DFT results

formula; space group; case; theory; result
KCaBrI2; P21/m; (010) surface plane, slab thickness = 9.2 Å; r2SCAN+D3(BJ); ionisation energy 6.39 eV
Ba3MgTaNbO9; P3m1; neutral Nb interstitial, 30-atom cell; r2SCAN+D3(BJ); "theoretical largest gap near EF 1.766 eV; theoretical ε(lowest unoccupied) − ε(highest occupied) 0.361 eV"